Calculated properties

formula & symmetry & theory & result & measured \\
\hline
AlTi$_{4}$C$_{2}$Se & P$\bar{6}$m2, #187 & r²SCAN & elastic constant (C11) 326 GPa; elastic constant (C12) 69.9 GPa; elastic constant (C13) 75.1 GPa; elastic constant (C33) 302 GPa; elastic constant (C44) 128 GPa & - \\
AgFeY$_{3}$ & P2$_{1}$/m, #11 & r²SCAN & elastic constant (C44) 31.9 GPa; elastic constant (C55) 17.5 GPa; elastic constant (C66) 25.6 GPa; elastic constant (C15) -7.5 GPa; elastic constant (C25) 0.4 GPa; elastic constant (C35) 6.2 GPa & - \\
In$_{5}$IrCe & P4/mmm, #123 & r²SCAN & elastic constant (C11) 150 GPa; elastic constant (C12) 36.7 GPa; elastic constant (C13) 50.0 GPa; elastic constant (C33) 133 GPa; elastic constant (C44) 46.9 GPa; elastic constant (C66) 39.3 GPa & C11 153.1 GPa (tetragonal, single crystal, 295 K, resonant ultrasound), C12 41.3 GPa (tetragonal, single crystal, 295 K, resonant ultrasound), C13 53.1 GPa (tetragonal, single crystal, 295 K, resonant ultrasound), C33 138.8 GPa (tetragonal, single crystal, 295 K, resonant ultrasound), C44 46.2 GPa (tetragonal, single crystal, 295 K, resonant ultrasound), C66 42 GPa (tetragonal, single crystal, 295 K, resonant ultrasound) \\
Ga$_{10}$RhLa$_{2}$ & I4/mmm, #139 & r²SCAN & elastic constant (C11) 129 GPa; elastic constant (C12) 58.3 GPa; elastic constant (C13) 56.7 GPa; elastic constant (C33) 138 GPa; elastic constant (C66) 35.1 GPa & - \\
ordered TiGe$_{0.25}$Si$_{1.75}$ & I2$_{1}$2$_{1}$2$_{1}$, #24 & r²SCAN & elastic constant (C44) 110 GPa; elastic constant (C55) 118 GPa; elastic constant (C66) 79.1 GPa & - \\
NiCu8Au2 & C2/m & r²SCAN & elastic constant (C11) 213 GPa; elastic constant (C12) 154 GPa; elastic constant (C13) 115 GPa; elastic constant (C22) 201 GPa; elastic constant (C23) 147 GPa; elastic constant (C33) 235 GPa & - \\
Ir$_{4}$TaLa$_{2}$Si$_{3}$ & P$\bar{4}$m2, #115 & r²SCAN & elastic constant (C11) 234 GPa; elastic constant (C12) 162 GPa; elastic constant (C13) 138 GPa; elastic constant (C33) 232 GPa; elastic constant (C44) 74.0 GPa; elastic constant (C66) 82.2 GPa & - \\
PtGeAs & P2$_{1}$/c, #14 & r²SCAN & elastic constant (C46) -24.8 GPa & - \\
Fe$_{2}$K$_{3}$Cl$_{9}$ & P$\bar{3}$m1, #164 & r²SCAN+U+rVV10 & elastic constant (C11) 50.5 GPa; elastic constant (C12) 18.3 GPa; elastic constant (C13) 13.6 GPa; elastic constant (C33) 46.7 GPa; elastic constant (C44) 10.8 GPa; elastic constant (C14) 3.2 GPa & - \\
Ba3Al2P4 & C2/c & r²SCAN+rVV10 & elastic constant (C11) 88.6 GPa; elastic constant (C12) 24.5 GPa; elastic constant (C13) 35.9 GPa; elastic constant (C22) 110 GPa; elastic constant (C23) 28.4 GPa; elastic constant (C33) 72.9 GPa & - \\
MnPd6Te & P4/mmm & r²SCAN & elastic constant (C11) 196 GPa; elastic constant (C12) 133 GPa; elastic constant (C13) 137 GPa; elastic constant (C33) 181 GPa; elastic constant (C44) 57.1 GPa; elastic constant (C66) 59.4 GPa & - \\
Cs$_{2}$U$_{3}$O$_{14}$Te$_{2}$ & P$\bar{1}$, #2 & r²SCAN & elastic constant (C11) 108 GPa; elastic constant (C12) 13.3 GPa; elastic constant (C13) 16.5 GPa; elastic constant (C22) 29.0 GPa; elastic constant (C23) 19.7 GPa; elastic constant (C33) 43.2 GPa & - \\
Zn$_{5}$Co$_{2}$Y & Immm, #71 & r²SCAN & elastic constant (C44) 29.6 GPa; elastic constant (C55) 45.3 GPa; elastic constant (C66) 55.1 GPa & - \\
YSc3Pt2 & Pmc21 & r²SCAN & elastic constant (C44) 18.7 GPa; elastic constant (C55) 34.2 GPa; elastic constant (C66) 28.9 GPa & - \\
SnAg$_{2}$La$_{2}$ & Immm, #71 & r²SCAN & elastic constant (C44) 11.4 GPa; elastic constant (C55) 25.8 GPa; elastic constant (C66) 33.8 GPa & - \\
H-type lanthanum disilicate & - & r²SCAN & elastic constant (C45) -3.1 GPa; elastic constant (C46) 6.6 GPa; elastic constant (C56) 2.5 GPa & - \\